Computed values

| Crystal | Symmetry | Case | Method | Remark | Result |
|---|---|---|---|---|---|
| rocksalt InP | Fm-3m | biaxially strained by -1% in the (110) plane | GFN1-xTB (tight binding) | - | strain energy 2.231 meV per atom; half-trace of the in-plane stress tensor (compression negative) -1.907 GPa |
| cubic Sc4PSe3 | Pm-3m | biaxially strained by -1% in the (111) plane | TM | - | strain energy 1.721 meV per atom; half-trace of the in-plane stress tensor (compression negative) -1.247 GPa |
| monoclinic In2Te | C2/m | biaxially strained by -3% in the (001) plane | HSE06 | doubtful | strain energy 13.83 meV per atom; half-trace of the in-plane stress tensor (compression negative) -1.570 GPa |
| zincblende CdTe | F-43m | biaxially strained by -2% in the (111) plane | PBEsol | - | strain energy 6.653 meV per atom; half-trace of the in-plane stress tensor (compression negative) -1.506 GPa |
| α-Si3N4 | - | biaxially strained by +4.5% in the (11-20) plane | PET-OMat-S (machine-learned potential) | - | strain energy 58.03 meV per atom; half-trace of the in-plane stress tensor (compression negative) 18.49 GPa |
| monoclinic CsAlS2 | C2/c | uniaxial strain ∥ [010]: +2.4%, transverse dimensions constant | PBEsol | - | strain energy 1.192 meV per atom; applied uniaxial stress (σ > 0 for tension) 0.510 GPa |
| rhombohedral Ga3AlPAs3 | R3m | biaxially strained by +2.4% in the (11-20) plane | r2SCAN+rVV10 | - | strain energy 13.18 meV per atom; half-trace of the in-plane stress tensor (compression negative) 3.891 GPa |
| trigonal Mg2CdZn3Te6 | P3m1 | biaxially strained by +1.6% in the (0001) plane | LDA | - | strain energy 3.964 meV per atom; half-trace of the in-plane stress tensor (compression negative) 1.283 GPa |
| spinel CdIn2O4 | Fd-3m | biaxially strained by +1.2% in the (111) plane | r2SCAN | - | strain energy 2.995 meV per atom; half-trace of the in-plane stress tensor (compression negative) 2.845 GPa |
| rhombohedral HfS2 | R-3m | uniaxial strain ε = +0.5% along [0001] | r2SCAN+D3(BJ) | - | strain energy 0.010 meV per atom; applied uniaxial stress (σ > 0 for tension) 0.164 GPa |
| cubic Ba2ZnSeO6 | Fm-3m | biaxially strained by +2.4% in the (001) plane | vdW-DF3-opt1 | - | strain energy 3.993 meV per atom; half-trace of the in-plane stress tensor (compression negative) 2.151 GPa |
| tetragonal In5PAs4 | I-4m2 | biaxially strained by +1.2% in the (001) plane | LDA | - | strain energy 1.869 meV per atom; half-trace of the in-plane stress tensor (compression negative) 0.921 GPa |
| tetragonal Sr2PtH4 | I4/mmm | biaxially strained by +1% in the (001) plane | vdW-DF3-opt1 | - | strain energy 0.756 meV per atom; half-trace of the in-plane stress tensor (compression negative) 0.975 GPa |
| CdZn3S4 | Amm2 | +1.6% biaxial strain in the (001) plane | r2SCAN | - | strain energy 2.547 meV per atom; half-trace of the in-plane stress tensor (compression negative) 1.199 GPa |
| LiBa4CuC2O10 | I-42m | +1.5% uniaxial strain along [100], other dimensions held | PBEsol | - | strain energy 1.361 meV per atom; applied uniaxial stress (σ > 0 for tension) 2.080 GPa |
| rhombohedral Ge3C | R3m | uniaxial strain ε = -2.25% along [11-20] | PET-OMat-S (machine-learned potential) | - | strain energy 2.864 meV per atom; applied uniaxial stress (σ > 0 for tension) -2.255 GPa |